First-principles data

Crystal & Symmetry & System & Theory & Remark & Result & observed \\
\hline
PbO2 & C2/m & at 3 GPa & DFT (PBEsol) & - & electronic DOS in a window of about ±0.2 eV centered on the Fermi energy 0.121 states/eV per atom & - \\
BiNi$_{6}$V & #123 & -1% biaxial strain in the (001) plane & HISS & - & electronic DOS in a window of about ±0.2 eV centered on the Fermi energy 0.456 states/eV per atom; energy relative to the unstrained structure 1.824 meV per atom; mean biaxial stress (tension positive) -2.559 GPa & - \\
Pb$_{2}$RuBaO$_{6}$ & #148 & - & OFR2 & - & electronic DOS in a window of about ±0.2 eV centered on the Fermi energy 0.303 states/eV per atom; DOS spin polarization near E$_{F}$ 63.08 %; largest single-site spin moment (m$_{max}$) 1.319 μ_B & - \\
GaCdZr$_{4}$ & #97 & -2% uniaxial strain along [110] & DFT (PBEsol) & - & electronic DOS in a window of about ±0.2 eV centered on the Fermi energy 1.122 states/eV per atom; energy relative to the unstrained structure 2.689 meV per atom; longitudinal stress in uniaxial tension (+) or compression (−) -1.512 GPa & - \\
V$_{2}$CSn MAX phase & - & - & rVV10 & - & electronic DOS in a window of about ±0.2 eV centered on the Fermi energy 0.754 states/eV per atom & - \\
Mg$_{2}$Zr$_{3}$ & #166 & on the lattice of Ti3Mg2 & hybrid DFT (HSE06) & - & electronic DOS in a window of about ±0.2 eV centered on the Fermi energy 0.835 states/eV per atom & - \\
Ti$_{3}$Nb & #139 & - & DFT (PBEsol) & - & electronic DOS in a window of about ±0.2 eV centered on the Fermi energy 1.610 states/eV per atom; mean carrier speed at the Fermi energy 2.312 10⁵ m/s; arithmetic mean of the Voigt and Reuss shear moduli 25.00 GPa; Hill-averaged Young's modulus 70.52 GPa; C$_{11}$ 139.7 GPa; C$_{12}$ 126.0 GPa & - \\
Ga$_{2}$Cu$_{2}$Ge & #164 & on the lattice of Rh2Ga2Ge & DFT (r2SCAN) & - & electronic DOS in a window of about ±0.2 eV centered on the Fermi energy 0.325 states/eV per atom; ħω_p (directional average) 7.508 eV; ab-plane unscreened plasma frequency 7.493 eV; unscreened plasma frequency along c 7.538 eV; ρ$_{0λ}$ averaged over transport directions 9.539 10⁻¹⁶ Ω m²; ρ$_{0λ}$ within the basal plane 9.683 10⁻¹⁶ Ω m² & - \\
AlRu$_{3}$Mo$_{2}$ & #123 & - & WC & - & electronic DOS in a window of about ±0.2 eV centered on the Fermi energy 0.912 states/eV per atom & - \\
NbTiGe & #189 & - & SOGGA & - & electronic DOS in a window of about ±0.2 eV centered on the Fermi energy 0.742 states/eV per atom & - \\
SbBN$_{2}$ & #115 & on the lattice of AlBN2 & DFT (PBEsol) & - & electronic DOS in a window of about ±0.2 eV centered on the Fermi energy 0.377 states/eV per atom; mean carrier speed at the Fermi energy 4.010 10⁵ m/s & - \\
AlGaNAs & #156 & at 9 GPa & TM & - & electronic DOS in a window of about ±0.2 eV centered on the Fermi energy 0.131 states/eV per atom & - \\
Au$_{3}$Sr$_{2}$Si & #166 & - & DFT (r2SCAN) & - & electronic DOS in a window of about ±0.2 eV centered on the Fermi energy 0.355 states/eV per atom & - \\
ZrPtAl & P63/mmc & - & MS0 & - & electronic DOS in a window of about ±0.2 eV centered on the Fermi energy 0.574 states/eV per atom & - \\
GaZnTiTa & #119 & on the lattice of ZrTiZnGa & DFT (r2SCAN) & - & electronic DOS in a window of about ±0.2 eV centered on the Fermi energy 0.589 states/eV per atom; mean carrier speed at the Fermi energy 4.268 10⁵ m/s; ħω_p (directional average) 4.356 eV; ab-plane unscreened plasma frequency 4.941 eV; unscreened plasma frequency along c 2.843 eV; ρ$_{0λ}$ averaged over transport directions 12.18 10⁻¹⁶ Ω m² & - \\
Sc$_{2}$SiTe & #166 & - & DFT (PBEsol) & - & electronic DOS in a window of about ±0.2 eV centered on the Fermi energy 0.220 states/eV per atom; mean carrier speed at the Fermi energy 5.718 10⁵ m/s; arithmetic mean of the Voigt and Reuss shear moduli 40.57 GPa; Hill-averaged Young's modulus 103.0 GPa; C$_{11}$ 121.5 GPa; C$_{12}$ 43.14 GPa & - \\
Al$_{2}$AgPt$_{2}$Ru & #115 & - & DFT (PBEsol) & - & electronic DOS in a window of about ±0.2 eV centered on the Fermi energy 0.701 states/eV per atom; arithmetic mean of the Voigt and Reuss shear moduli 26.03 GPa; Hill-averaged Young's modulus 74.04 GPa; C$_{11}$ 178.1 GPa; C$_{12}$ 146.0 GPa; C$_{13}$ 147.2 GPa & - \\
W$_{2}$ZrN$_{3}$ & #8 & - & rev-vdW-DF2 & - & electronic DOS in a window of about ±0.2 eV centered on the Fermi energy 0.326 states/eV per atom & - \\
Al$_{2}$ScSi & #63 & - & DFT (PBEsol) & - & electronic DOS in a window of about ±0.2 eV centered on the Fermi energy 0.499 states/eV per atom; arithmetic mean of the Voigt and Reuss shear moduli 54.20 GPa; Hill-averaged Young's modulus 136.7 GPa; isotropic Poisson ratio (VRH) 0.261; aggregate compressional wave velocity V$_{P}$ 7.301 km s⁻¹; polycrystalline shear wave velocity 4.153 km s⁻¹ & - \\
VTiC$_{2}$ & #187 & - & DFT (PBEsol) & - & electronic DOS in a window of about ±0.2 eV centered on the Fermi energy 0.350 states/eV per atom; mean carrier speed at the Fermi energy 4.334 10⁵ m/s; arithmetic mean of the Voigt and Reuss shear moduli 82.87 GPa; Hill-averaged Young's modulus 222.2 GPa; isotropic Poisson ratio (VRH) 0.341 & - \\
Al$_{3}$GaN$_{3}$As & #156 & - & LDA+SOC & - & electronic DOS in a window of about ±0.2 eV centered on the Fermi energy 0.129 states/eV per atom & - \\
L12 Rh$_{3}$Zr & - & +3.6% biaxial strain in the (111) plane, other dimensions held & LDA (VWN) & - & electronic DOS in a window of about ±0.2 eV centered on the Fermi energy 1.028 states/eV per atom; mean carrier speed at the Fermi energy 3.866 10⁵ m/s & - \\
L12 CuAu$_{3}$ & - & -4.5% uniaxial strain along [111] & DFT (PBEsol) & doubtful & electronic DOS in a window of about ±0.2 eV centered on the Fermi energy 0.290 states/eV per atom; mean carrier speed at the Fermi energy 9.005 10⁵ m/s; energy relative to the unstrained structure 11.53 meV per atom & - \\
MnS$_{2}$ & #166 & - & optB88-vdW & - & electronic DOS in a window of about ±0.2 eV centered on the Fermi energy 0.310 states/eV per atom; mean carrier speed at the Fermi energy 1.978 10⁵ m/s; DOS spin polarization near E$_{F}$ -27.21 %; largest single-site spin moment (m$_{max}$) 2.836 μ_B & MnS2 (pyrite, Pa-3): ordered moment = 5 μB (for Mn) \\